Compound; Space group; Case; Theory; Remark; Result; experimental value
trigonal AsBiMg2Sr; #156; -; PBEsol; -; calculated E_g^dir 0.487 eV; -
tetragonal CHf3N2Ti; #107; -; MACE-MPA-0 (machine-learned potential); -; bulk modulus K 231 GPa; -
cubic AgCu4Y; #216; -; HISS; -; average DOS within approximately ±0.2 eV of the Fermi level 0.483 states/eV per atom; -
α-beryllia; -; +2% equibiaxial strain in (10-10), other strain components zero; PBEsol; -; low-frequency dielectric constant 8; unstrained BeO (P63mc): static permittivity = 6.5 (298 K)
SnZn3Se2Te2; Amm2; -; LDA; without LO-TO splitting; top zone-centre optical mode 230 1/cm; -
tetragonal HfMnNiTi; #99; -; r²SCAN; -; "a-axis length 3.084 Å; c-axis length 6.051 Å; density 9.806 g/cm3; mean nearest-neighbour distance 2.620 Å"; -
VPdSb; F-43m; at 2.5 GPa; PBEsol+DMFT; -; "maximum PM-phase persistent d-shell moment 2.554 μ_B; largest instantaneous d-shell magnetic moment 2.946 μ_B"; -
orthorhombic MoPd; #51; -; PBEsol; -; lowest zone-center optical phonon frequency (negative if imaginary) 99.56 1/cm; -
triclinic CrMoTa4Ti4; #2; (001) in-plane biaxial strain of -3.6%; r²SCAN; -; "average DOS within approximately ±0.2 eV of the Fermi level 1.207 states/eV per atom; strain energy 38.28 meV/atom; average in-plane stress (tensile positive) -10.22 GPa"; -
CaMg2Sb2; P-3m1; -; sX-LDA; -; calculated energy gap 1.1 eV; -
tetragonal AsP2RbZn4; #123; -; HSE06; -; V/N 22 Å³/atom; -
hexagonal Mo2NiPt3; #187; -; HSEsol; doubtful: the cells may be in different spin or electronic states, so their differences needn't come from the stated change; average DOS within approximately ±0.2 eV of the Fermi level 0.681 states/eV per atom; -